| Formula | Symmetry | Method | Result |
|---|---|---|---|
| monoclinic Cu2SiS3 | Cc | r2SCAN meta-GGA | root mean square displacement (RMSD) of Cu along the crystallographic a axis at 298 K 0.122 Å; r.m.s. amplitude of vibration of copper parallel to the b axis at 298 K 0.122 Å; rms vibrational amplitude of copper in the c direction at 298 K 0.113 Å; root mean square displacement (RMSD) of Si along the crystallographic a axis at 298 K 0.083 Å; r.m.s. amplitude of vibration of silicon parallel to the b axis at 298 K 0.081 Å; rms vibrational amplitude of silicon in the c direction at 298 K 0.082 Å |
| Mg₇Si₈O₂₂(O₂) | C2/m, monoclinic | r2SCAN meta-GGA | root mean square displacement (RMSD) of O along the crystallographic a axis at 298 K 0.081 Å; r.m.s. amplitude of vibration of oxygen parallel to the b axis at 298 K 0.089 Å; rms vibrational amplitude of oxygen in the c direction at 298 K 0.085 Å |
| arsenopyrite-type FeSbS | - | r2SCAN meta-GGA | root mean square displacement (RMSD) of Fe along the crystallographic a axis at 298 K 0.055 Å; r.m.s. amplitude of vibration of iron parallel to the b axis at 298 K 0.055 Å; rms vibrational amplitude of iron in the c direction at 298 K 0.055 Å; root mean square displacement (RMSD) of Sb along the crystallographic a axis at 298 K 0.061 Å; r.m.s. amplitude of vibration of antimony parallel to the b axis at 298 K 0.060 Å; rms vibrational amplitude of antimony in the c direction at 298 K 0.061 Å |
| CsBaVS₄ | Pnma, orthorhombic | r2SCAN+rVV10 | root mean square displacement (RMSD) of Cs along the crystallographic a axis at 298 K 0.183 Å; r.m.s. amplitude of vibration of cesium parallel to the b axis at 298 K 0.139 Å; rms vibrational amplitude of cesium in the c direction at 298 K 0.148 Å; root mean square displacement (RMSD) of Ba along the crystallographic a axis at 298 K 0.123 Å; r.m.s. amplitude of vibration of barium parallel to the b axis at 298 K 0.139 Å; rms vibrational amplitude of barium in the c direction at 298 K 0.117 Å |
| Na₂H₂P₂O₆·6H₂O | C2/c, monoclinic | r2SCAN+rVV10 | root mean square displacement (RMSD) of Na along the crystallographic a axis at 298 K 0.130 Å; r.m.s. amplitude of vibration of sodium parallel to the b axis at 298 K 0.128 Å; rms vibrational amplitude of sodium in the c direction at 298 K 0.143 Å; root mean square displacement (RMSD) of H along the crystallographic a axis at 298 K 0.183 Å; r.m.s. amplitude of vibration of hydrogen parallel to the b axis at 298 K 0.183 Å; rms vibrational amplitude of hydrogen in the c direction at 298 K 0.180 Å |
| Fe₃Al₂Si₃O₁₂ | Cc, monoclinic | r2SCAN+U | root mean square displacement (RMSD) of Fe along the crystallographic a axis at 298 K 0.086 Å; r.m.s. amplitude of vibration of iron parallel to the b axis at 298 K 0.086 Å; rms vibrational amplitude of iron in the c direction at 298 K 0.086 Å; root mean square displacement (RMSD) of Al along the crystallographic a axis at 298 K 0.059 Å; r.m.s. amplitude of vibration of aluminum parallel to the b axis at 298 K 0.059 Å; rms vibrational amplitude of aluminum in the c direction at 298 K 0.059 Å |
| double perovskite Ca₂InSbO₆ | - | r2SCAN meta-GGA | root mean square displacement (RMSD) of Sb along the crystallographic a axis at 298 K 0.054 Å; r.m.s. amplitude of vibration of antimony parallel to the b axis at 298 K 0.052 Å; rms vibrational amplitude of antimony in the c direction at 298 K 0.054 Å; root mean square displacement (RMSD) of O along the crystallographic a axis at 298 K 0.082 Å; r.m.s. amplitude of vibration of oxygen parallel to the b axis at 298 K 0.082 Å; rms vibrational amplitude of oxygen in the c direction at 298 K 0.086 Å |
| HfZrO4 | I41/a | r2SCAN meta-GGA | rms vibrational amplitude of hafnium in the c direction at 298 K 0.069 Å; u_rms,⊥c(Hf, 298 K) 0.067 Å; rms vibrational amplitude of zirconium in the c direction at 298 K 0.065 Å; u_rms,⊥c(Zr, 298 K) 0.067 Å; rms vibrational amplitude of oxygen in the c direction at 298 K 0.073 Å; u_rms,⊥c(O, 298 K) 0.088 Å |
| Rb3Se2S | P-62m | r2SCAN+rVV10 | rms vibrational amplitude of rubidium in the c direction at 298 K 0.173 Å; u_rms,⊥c(Rb, 298 K) 0.156 Å; rms vibrational amplitude of selenium in the c direction at 298 K 0.149 Å; u_rms,⊥c(Se, 298 K) 0.165 Å; rms vibrational amplitude of sulfur in the c direction at 298 K 0.151 Å; u_rms,⊥c(S, 298 K) 0.163 Å |
| Ca3Bi2 | P-3m1 | r2SCAN+rVV10 | rms vibrational amplitude of calcium in the c direction at 298 K 0.165 Å; u_rms,⊥c(Ca, 298 K) 0.129 Å; rms vibrational amplitude of bismuth in the c direction at 298 K 0.152 Å; u_rms,⊥c(Bi, 298 K) 0.116 Å |
| chalcopyrite-type ZnSiP₂ | - | r2SCAN meta-GGA | rms vibrational amplitude of zinc in the c direction at 298 K 0.093 Å; u_rms,⊥c(Zn, 298 K) 0.090 Å; rms vibrational amplitude of silicon in the c direction at 298 K 0.074 Å; u_rms,⊥c(Si, 298 K) 0.076 Å; rms vibrational amplitude of phosphorus in the c direction at 298 K 0.077 Å; u_rms,⊥c(P, 298 K) 0.076 Å |
| orthorhombic LaInO3 | Pnma | r2SCAN meta-GGA | root mean square displacement (RMSD) of La along the crystallographic a axis at 298 K 0.073 Å; r.m.s. amplitude of vibration of lanthanum parallel to the b axis at 298 K 0.080 Å; rms vibrational amplitude of lanthanum in the c direction at 298 K 0.076 Å; root mean square displacement (RMSD) of In along the crystallographic a axis at 298 K 0.063 Å; r.m.s. amplitude of vibration of indium parallel to the b axis at 298 K 0.064 Å; rms vibrational amplitude of indium in the c direction at 298 K 0.064 Å |
| SrLaAgS₃ | P2₁/m, monoclinic | r2SCAN+rVV10 | root mean square displacement (RMSD) of Ag along the crystallographic a axis at 298 K 0.146 Å; r.m.s. amplitude of vibration of silver parallel to the b axis at 298 K 0.135 Å; rms vibrational amplitude of silver in the c direction at 298 K 0.115 Å; root mean square displacement (RMSD) of Sr along the crystallographic a axis at 298 K 0.101 Å; r.m.s. amplitude of vibration of strontium parallel to the b axis at 298 K 0.096 Å; rms vibrational amplitude of strontium in the c direction at 298 K 0.098 Å |
| BaSm₂PtO₅ | P4/mbm, tetragonal | r2SCAN meta-GGA | rms vibrational amplitude of barium in the c direction at 298 K 0.098 Å; u_rms,⊥c(Ba, 298 K) 0.086 Å; rms vibrational amplitude of samarium in the c direction at 298 K 0.069 Å; u_rms,⊥c(Sm, 298 K) 0.063 Å; rms vibrational amplitude of platinum in the c direction at 298 K 0.051 Å; u_rms,⊥c(Pt, 298 K) 0.062 Å |
| SrAlON | Pca21 | r2SCAN meta-GGA | root mean square displacement (RMSD) of Sr along the crystallographic a axis at 298 K 0.123 Å; r.m.s. amplitude of vibration of strontium parallel to the b axis at 298 K 0.084 Å; rms vibrational amplitude of strontium in the c direction at 298 K 0.091 Å; root mean square displacement (RMSD) of Al along the crystallographic a axis at 298 K 0.066 Å; r.m.s. amplitude of vibration of aluminum parallel to the b axis at 298 K 0.072 Å; rms vibrational amplitude of aluminum in the c direction at 298 K 0.062 Å |
| CdZnO₂ | Pna2₁, orthorhombic | r2SCAN meta-GGA | root mean square displacement (RMSD) of O along the crystallographic a axis at 298 K 0.099 Å; r.m.s. amplitude of vibration of oxygen parallel to the b axis at 298 K 0.097 Å; rms vibrational amplitude of oxygen in the c direction at 298 K 0.106 Å |